Computed values

* CoNiGeSi (space group P21): PET-OMat-S (machine-learned potential) E_form -0.33 eV atom⁻¹
* ordered In0.25Ga0.75As (space group P-43m): r²SCAN mean atomic volume 24.2 Å³/atom
* AgRu (space group P-6m2): PBEsol E_form 0.59 eV atom⁻¹
* ordered Mg0.375Zn0.625O (space group Pm): HSE06@PBE calculated direct gap E_g,dir 3.403 eV
* Pb2SnTe4 (space group Ama2): AM05 (remark: doubtful) harmonic average of the effective mass of holes over crystal directions 0.312 m₀
* ordered Sc0.5In0.5N (space group P3m1): PBE lowest zone-center optical phonon frequency (negative if imaginary) 120.5 cm^-1, direction-averaged optical dielectric constant 6.964, long-wavelength index of refraction (isotropic average) 2.639
* Al2O3 (space group Pnnm): PBE total (electronic + ionic) dielectric constant 6.9; vs observed: Al2O3 (corundum, R-3c): static permittivity = 9 (298 K, at 60 Hz)
* MgI2 (space group P42/nmc): rVV10 elastic stiffness c33 18.57 GPa, elastic stiffness c44 7.87 GPa, ν_H 0.319
* ordered Ta0.5Nb0.5N (space group P3m1): MACE-MPA-0 (machine-learned potential) bulk modulus B 227 GPa
* Ni3Sn2Sb2 (space group C2/m): PBE lattice parameter a 12.34 Å, cell parameter along the b axis 4.095 Å, unit-cell parameter c 5.305 Å, crystal density 8.340 g/cc, mean NN distance 2.596 Å, conventional unit-cell parameter β 102.5 °
* ZnSiN2 (space group R3m), +0.5% equibiaxial strain in (0001): MACE-MPA-0 (machine-learned potential) (remark: without LO-TO splitting) maximum zone-center phonon frequency (no LO-TO splitting) 961 cm^-1
* ordered Sn0.25Ge0.75 (space group P-4m2), +1% equibiaxial strain in (100): LDA (remark: without LO-TO splitting) maximum zone-center phonon frequency (no LO-TO splitting) 260 cm^-1